Computed values

| compound | space group | case | functional | remark | ω<sub>max</sub>(Γ) [cm^-1] |
|---|---|---|---|---|---|
| Al2 Cu2 S1 Se1 Te2 | C2, no. 5 | uniaxial strain ∥ [010]: +1.5% | PBEsol | without LO-TO splitting | 378 |